Simulation summary

compound & space group & system & functional & remark & surface energy σ [J/m2] \\
\hline
Ru1 Sn4 (010) surface & Ccce & film thickness 11.8 Å & r2SCAN meta-GGA & - & 0.75 \\
Ag2Zn8Ga & C2/m & (100) surface, 6.7 Å film & HSE12 & doubtful: it includes the strain energy of another functional's geometry & 0.93 \\
antifluorite dilithium oxide (311) surface & - & film thickness 9.7 Å & rigid-ion Morse (force field) & - & 1.45 \\
Co2 Sn4 Zn1 (10-11) surface & R-3m & film thickness 7.2 Å & r2SCAN meta-GGA & - & 0.92 \\
Ru1 Ta3 W2 (110) surface & P4/mmm & film thickness 4.5 Å & HSE06 hybrid DFT & doubtful: it includes the strain energy of another functional's geometry & 3.17 \\
Pd2 Si2 Tm1 (100) surface & I4/mmm & film thickness 6.1 Å & DFT (PBEsol) & - & 1.59 \\
As1 Ga1 In1 N1 (010) surface & Cm & film thickness 7.4 Å & r2SCAN+rVV10 & doubtful: it includes the strain energy of another functional's geometry & 0.46 \\
Ag1 Ba1 Ge2 Mg1 (100) surface & I-4m2 & film thickness 4.5 Å & r2SCAN meta-GGA & - & 0.83 \\